Simulation summary

At the DFT (r2SCAN) level, the Mössbauer signal from 99Ru nuclei in Sc5WRu6 intermetallic (Cmmm) shows a mean isomer shift δ with respect to metallic ruthenium of -0.08 mm/s.
At the r2SCAN+rVV10 level, the 99Ru Mössbauer spectrum of RuMo2Te4 (P1) shows a mean isomer shift δ with respect to metallic ruthenium of -0.43 mm/s.
According to DFT (r2SCAN), the Mössbauer signal from 99Ru nuclei in calcium bismuth ruthenium oxide Ca3BiRu4O14 (R-3m) has a mean isomer shift δ with respect to metallic ruthenium of -0.07 mm/s.
According to DFT (r2SCAN), the 99Ru Mössbauer spectrum of CoRu3Ga4 (P4/mmm) has a mean isomer shift δ with respect to metallic ruthenium of -0.58 mm/s.
At the DFT (r2SCAN) level, the Mössbauer signal from 99Ru nuclei in Nb5VRu6 intermetallic (Immm) shows a mean isomer shift δ with respect to metallic ruthenium of 0.05 mm/s.
At the DFT (r2SCAN) level, the 99Ru Mössbauer spectrum of Ru4RhPt (C2/m) shows a mean isomer shift δ with respect to metallic ruthenium of -0.07 mm/s.
At the DFT (r2SCAN) level, the Mössbauer signal from 99Ru nuclei in Ti2Ru4Ga3 intermetallic (P-3m1) shows a mean isomer shift δ with respect to metallic ruthenium of -0.36 mm/s.
At the DFT (r2SCAN) level, the Mössbauer signal from 99Ru nuclei in Zr5MnRu4 intermetallic (P4/mmm) shows a mean isomer shift δ with respect to metallic ruthenium of -0.02 mm/s.
According to DFT (r2SCAN), the Mössbauer signal from 99Ru nuclei in scandium tantalum ruthenium boride ScTa2Ru5B2 (Cmmm) has a mean isomer shift δ with respect to metallic ruthenium of -0.13 mm/s.
At the DFT (r2SCAN) level, the 99Ru Mössbauer spectrum of Tc2Ru5Ir (Amm2) shows a mean isomer shift δ with respect to metallic ruthenium of 0.02 mm/s.
According to DFT (r2SCAN), the 99Ru Mössbauer spectrum of Hf4Ru3Pd (Pmmm) has a mean isomer shift δ with respect to metallic ruthenium of -0.05 mm/s.
According to DFT (r2SCAN), the Mössbauer signal from 99Ru nuclei in lanthanum ruthenium rhodium germanide La2Ru3RhGe4 (P-4m2) has a mean isomer shift δ with respect to metallic ruthenium of -0.46 mm/s.
At the DFT (r2SCAN) level, the Mössbauer signal from 99Ru nuclei in calcium ruthenium oxide Ca2Ru2O7 (Ima2) shows a mean isomer shift δ with respect to metallic ruthenium of 0.08 mm/s.
According to DFT (r2SCAN), the 99Ru Mössbauer spectrum of Hf6Ru5Rh (Immm) has a mean isomer shift δ with respect to metallic ruthenium of -0.10 mm/s.
At the DFT (r2SCAN) level, the Mössbauer signal from 99Ru nuclei in scandium ruthenium zinc silicide Sc2Ru5ZnSi2 (P4/mbm) shows a mean isomer shift δ with respect to metallic ruthenium of -0.36 mm/s.
At the DFT (r2SCAN) level, the Mössbauer signal from 99Ru nuclei in Hf5Ru4In intermetallic (P4/mmm) shows a mean isomer shift δ with respect to metallic ruthenium of -0.05 mm/s.
According to DFT (r2SCAN), the Mössbauer signal from 99Ru nuclei in Ti6Ru5Ga intermetallic (Immm) has a mean isomer shift δ with respect to metallic ruthenium of 0.05 mm/s.
At the DFT (r2SCAN) level, the 99Ru Mössbauer spectrum of Ba20PtRu11O48 (Pm) shows a mean isomer shift δ with respect to metallic ruthenium of -0.01 mm/s.
At the DFT (r2SCAN) level, the Mössbauer signal from 99Ru nuclei in Sc2NbRu3 intermetallic (Cmmm) shows a mean isomer shift δ with respect to metallic ruthenium of -0.06 mm/s.
According to DFT (r2SCAN), the Mössbauer signal from 99Ru nuclei in ScZr2Ru2 intermetallic (Cmcm) has a mean isomer shift δ with respect to metallic ruthenium of -0.05 mm/s.
At the DFT (r2SCAN) level, the Mössbauer signal from 99Ru nuclei in Cr9Ru4 intermetallic (R-3m) shows a mean isomer shift δ with respect to metallic ruthenium of 0.00 mm/s.
According to DFT (r2SCAN), the Mössbauer signal from 99Ru nuclei in TaRuGa intermetallic (P-62m) has a mean isomer shift δ with respect to metallic ruthenium of -0.11 mm/s.
According to DFT (r2SCAN), the Mössbauer signal from 99Ru nuclei in Y5Ru4Rh intermetallic (P4/mmm) has a mean isomer shift δ with respect to metallic ruthenium of -0.20 mm/s.
At the DFT (r2SCAN) level, the Mössbauer signal from 99Ru nuclei in YHf4Ru5 intermetallic (P4/mmm) shows a mean isomer shift δ with respect to metallic ruthenium of -0.11 mm/s.